PBEsol predicts that Ru₂CoNiAl₄ (1 0 0) (I4/mmm, #139) (6.2 Å thick film) has a surface energy of 2.3 J/m2. PBEsol gives Sr₂TcO₄ (0 0 1) (I4/mmm, #139) (6.4 Å thick film) a surface energy of 0.8 J/m2. PBEsol predicts that Ca₅Ag₄Zn (1 1 0) (P4/mmm, #123) (7.8 Å thick film) has a surface energy of 0.7 J/m2. SevenNet-l3i5 (machine-learned potential) gives marcasite-type platinum dibismuthide (0 1 0) (10.2 Å thick film) a surface energy of 0.5 J/m2. r2SCAN+SOC predicts that RhCu₅ (1 0 0) (Cmmm, #65) (5.5 Å thick film) (remark: doubtful: it includes the strain energy of another functional's geometry) has a surface energy of 1.9 J/m2. HSE06 gives the (0001) surface of Ir4Ni (R-3m) (10.7 Å film) (remark: doubtful: it includes the strain energy of another functional's geometry) a surface energy of 2.7 J/m2. r2SCAN+SOC predicts that LaCu₂GaSn (1 0 0) (P4/nmm, #129) (4.4 Å thick film) (remark: doubtful: the cells may differ in a second way, such as a distortion that only some of them made, so their differences needn't come from the stated change) has a surface energy of 1.2 J/m2. vdW-DF-cx predicts that the (010) surface of IrCo5 (Cm) (7.6 Å film) (remark: doubtful: it includes the strain energy of another functional's geometry) has a surface energy of 3.5 J/m2. PBEsol+SOC predicts that UPS (1 0 0) (P4/nmm, #129) (5.6 Å thick film) has a surface energy of 1.5 J/m2. r2SCAN+rVV10 gives TlNiGaF₆ (11-20) (P312, #149) (10.4 Å thick film) (remark: doubtful: it includes the strain energy of another functional's geometry) a surface energy of 0.6 J/m2. HISS predicts that Ge₅Si₃C₂ (0 1 0) (Imm2, #44) (7.3 Å thick film) (remark: doubtful: it includes the strain energy of another functional's geometry) has a surface energy of 1.2 J/m2. LDA predicts that Sr₅N₂S₂ (0 1 0) (C2/m, #12) (9.7 Å thick film) (remark: doubtful: it includes the strain energy of another functional's geometry) has a surface energy of 0.7 J/m2. r2SCAN gives the (100) surface of Sb5Se5S2 (C2/m) (13.1 Å film) (remark: doubtful: it includes the strain energy of another functional's geometry) a surface energy of 0.1 J/m2. HSE06 predicts that ScAl₂Si₂ (0001) (P-3m1, #164) (18.5 Å thick film) (remark: doubtful: it includes the strain energy of another functional's geometry) has a surface energy of 1.0 J/m2. HSEsol gives the (010) surface of TaNb2Mo3 (Amm2) (6.4 Å film) (remark: doubtful: it includes the strain energy of another functional's geometry) a surface energy of 3.6 J/m2. HSE03 predicts that cobalt monoaluminide (11-20) (P3m1, #156) (8.0 Å thick film) (remark: doubtful: it includes the strain energy of another functional's geometry) has a surface energy of 1.6 J/m2. PBEsol gives KAuC₂ (1 1 0) (P4/mmm, #123) (12.0 Å thick film) a surface energy of 0.1 J/m2. PBEsol gives W₃Mo₄ (1 1 0) (C2/m, #12) (8.6 Å thick film) a surface energy of 3.5 J/m2. r2SCAN gives the (100) surface of Sc2MoGa5 (I4mm) (15.3 Å film) a surface energy of 1.3 J/m2. PET-OMat-S (machine-learned potential) predicts that TiCo₃ (0001) (R-3m, #166) (18.4 Å thick film) has a surface energy of 2.2 J/m2. HISS gives Ti₂TaMn (1 1 0) (P4/mmm, #123) (16.8 Å thick film) (remark: doubtful: it includes the strain energy of another functional's geometry) a surface energy of 2.7 J/m2. r2SCAN+SOC predicts that Zr₃AlN (1 1 0) (Cmcm, #63) (12.8 Å thick film) (remark: doubtful: it includes the strain energy of another functional's geometry) has a surface energy of 2.2 J/m2. rSCAN predicts that CaBe₂P₂ (10-11) (P-3m1, #164) (8.7 Å thick film) (remark: doubtful: it includes the strain energy of another functional's geometry) has a surface energy of 0.5 J/m2. HISS predicts that Sc₄FeCo₃ (1 0 0) (I4/mmm, #139) (6.5 Å thick film) (remark: doubtful: it includes the strain energy of another functional's geometry) has a surface energy of 0.4 J/m2.